First-principles data

interstitial oxygen near the interface between amorphous HfO2 and the underlying amorphous InGaZn4O7, z = 4.3 Å into a-HfO2 (z = 0 at interface 1), bonding neighbors: q = +2, 2 Hf + 1 O, and q = -2, 3 Hf by HSE06 hybrid DFT (remark: one site in one model; not converged with the cell's size; this method missed its lab check; includes rebonding) -> vertical level above valence band of amorphous InGaZn4O7 (charge +1 to 0) 2.81 eV, relaxation energy after the vertical transition (charge +1 to 0) 1.63 eV, mass-weighted displacement ΔQ between the charge states (+1/0) 7.0 amu^½ Å